r2SCAN gives Co migration by the vacancy mechanism in ZrSi2 [Cmcm] (on Si's site, paired with a vacancy of Si, axes c < a < b) (remark: this method missed its lab check) an extrinsic diffusion activation energy (fixed vacancy concentration) of 1.08 eV.
r2SCAN gives lithium diffusing by the vacancy mechanism in RuSi [Pm-3m] (occupying the Ru lattice site, associated with a missing Ru atom) (remark: this method missed its lab check; an upper bound; sensitive to the numerical settings) an extrinsic diffusion activation energy (fixed vacancy concentration) of 3.87 eV.
PBEsol on r2SCAN geometries predicts that rhenium diffusing by the vacancy mechanism in Ti₂N [P4₂/mnm] (occupying the Ti lattice site, associated with a missing Ti atom) (remark: the same calculation in r2SCAN missed its lab check) has an extrinsic diffusion activation energy (fixed vacancy concentration) of 3.32 eV.
RPBE on r2SCAN geometries predicts that rhenium diffusing by the vacancy mechanism in AlMo₃ [Pm-3n] (occupying the Mo lattice site, associated with a missing Mo atom) (remark: the same calculation in r2SCAN missed its lab check; an upper bound) has an extrinsic diffusion activation energy (fixed vacancy concentration) of 3.14 eV.
PBEsol on r2SCAN geometries predicts that rhenium diffusing by the vacancy mechanism in AlRh [Pm-3m] (occupying the Al lattice site, associated with a missing Al atom) (remark: the same calculation in r2SCAN missed its lab check) has an extrinsic diffusion activation energy (fixed vacancy concentration) of 3.34 eV.
optB86b-vdW on r2SCAN geometries predicts that platinum diffusing by the vacancy mechanism in MoC [P-6m2] (occupying the Mo lattice site, associated with a missing Mo atom) (remark: the same calculation in r2SCAN missed its lab check) has an extrinsic diffusion activation energy (fixed vacancy concentration) of 2.69 eV.
PBEsol on r2SCAN geometries gives germanium diffusing by the vacancy mechanism in NbSi₂ [P6₂22] (occupying the Si lattice site, associated with a missing Si atom) (remark: the same calculation in r2SCAN missed its lab check) an extrinsic diffusion activation energy (fixed vacancy concentration) of 0.67 eV.
RPBE on r2SCAN geometries gives hafnium diffusing by the vacancy mechanism in Al₂Au [Fm-3m] (occupying the Al lattice site, associated with a missing Al atom) (remark: the same calculation in r2SCAN missed its lab check) an extrinsic diffusion activation energy (fixed vacancy concentration) of 0.71 eV.
r2SCAN predicts that Ga migration by the vacancy mechanism in NbC [Fm-3m] (on Nb's site, paired with a vacancy of Nb) (remark: this method missed its lab check) has an extrinsic diffusion activation energy (fixed vacancy concentration) of 4.19 eV.
PBEsol on r2SCAN geometries predicts that manganese diffusing by the vacancy mechanism in MoSi₂ [I4/mmm] (occupying the Mo lattice site, associated with a missing Mo atom) (remark: the same calculation in r2SCAN missed its lab check; may not be converged with the cell's size; an upper bound; a lower path may be missing) has an extrinsic diffusion activation energy (fixed vacancy concentration) of 6.06 eV.
RPBE on r2SCAN geometries gives hafnium diffusing by the vacancy mechanism in NiSi [Pnma] (at a Ni lattice site with a paired Ni vacancy, cell axes ordered b < a < c) (remark: the same calculation in r2SCAN missed its lab check; an upper bound) an extrinsic diffusion activation energy (fixed vacancy concentration) of 1.26 eV.
RPBE on r2SCAN geometries predicts that rhodium diffusing by the vacancy mechanism in MoN [Pnma] (replacing molybdenum, paired with a molybdenum vacancy, with b < c < a) (remark: the same calculation in r2SCAN missed its lab check; the perfect host can distort, which makes this less sure) has an extrinsic diffusion activation energy (fixed vacancy concentration) of 2.27 eV.
optB86b-vdW on r2SCAN geometries gives sodium diffusing by the vacancy mechanism in AlTi₂N [P6₃/mmc] (occupying the Al lattice site, associated with a missing Al atom) (remark: the same calculation in r2SCAN missed its lab check) an extrinsic diffusion activation energy (fixed vacancy concentration) of 0.75 eV.
RPBE on r2SCAN geometries predicts that Be migration by the vacancy mechanism in TiSi [Pnma] (on Si's site, paired with a vacancy of Si, axes b < c < a) (remark: the same calculation in r2SCAN missed its lab check) has an extrinsic diffusion activation energy (fixed vacancy concentration) of 2.64 eV.
optB86b-vdW on r2SCAN geometries predicts that Zn migration by the vacancy mechanism in NbN [P-6m2] (on Nb's site, paired with a vacancy of Nb) (remark: the same calculation in r2SCAN missed its lab check) has an extrinsic diffusion activation energy (fixed vacancy concentration) of 1.93 eV.
PBEsol on r2SCAN geometries gives gold diffusing by the vacancy mechanism in TiRu [Pm-3m] (occupying the Ti lattice site, associated with a missing Ti atom) (remark: the same calculation in r2SCAN missed its lab check; may not be converged with the cell's size; an upper bound) an extrinsic diffusion activation energy (fixed vacancy concentration) of 3.07 eV.
RPBE on r2SCAN geometries gives Mo migration by the vacancy mechanism in NiSi2 [Fm-3m] (on Ni's site, paired with a vacancy of Ni) (remark: the same calculation in r2SCAN missed its lab check; an upper bound) an extrinsic diffusion activation energy (fixed vacancy concentration) of 2.44 eV.
r2SCAN gives La migration by the vacancy mechanism in TiB2 [P6/mmm] (on Ti's site, paired with a vacancy of Ti) (remark: this method missed its lab check; may not be converged with the cell's size) an extrinsic diffusion activation energy (fixed vacancy concentration) of 5.43 eV.
r2SCAN gives manganese diffusing by the vacancy mechanism in VN [P-6m2] (occupying the V lattice site, associated with a missing V atom) (remark: this method missed its lab check) an extrinsic diffusion activation energy (fixed vacancy concentration) of 2.12 eV.
r2SCAN gives rhodium diffusing by the vacancy mechanism in TaTiN₂ [I4₁/amd] (atomically ordered alloy, impurity substituting for nitrogen and paired with a vacant nitrogen site) (remark: this method missed its lab check) an extrinsic diffusion activation energy (fixed vacancy concentration) of 2.28 eV.
r2SCAN gives Zr migration by the vacancy mechanism in V2AlC [P63/mmc] (on Al's site, paired with a vacancy of Al) (remark: this method missed its lab check; an upper bound) an extrinsic diffusion activation energy (fixed vacancy concentration) of 0.89 eV.
optB86b-vdW on r2SCAN geometries gives hafnium diffusing by the vacancy mechanism in Nb₄N₃ [I4/mmm] (occupying the Nb lattice site, associated with a missing Nb atom) (remark: the same calculation in r2SCAN missed its lab check) an extrinsic diffusion activation energy (fixed vacancy concentration) of 3.76 eV.
optB86b-vdW on r2SCAN geometries predicts that hafnium diffusing by the vacancy mechanism in IrSi [Pnma] (at an Ir lattice site with a paired Ir vacancy, cell axes ordered b < a < c) (remark: the same calculation in r2SCAN missed its lab check) has an extrinsic diffusion activation energy (fixed vacancy concentration) of 2.38 eV.
PBEsol on r2SCAN geometries predicts that tin diffusing by the vacancy mechanism in Ti₂CN [I4₁/amd] (atomically ordered alloy, impurity substituting for titanium and paired with a vacant titanium site) (remark: the same calculation in r2SCAN missed its lab check) has an extrinsic diffusion activation energy (fixed vacancy concentration) of 4.14 eV.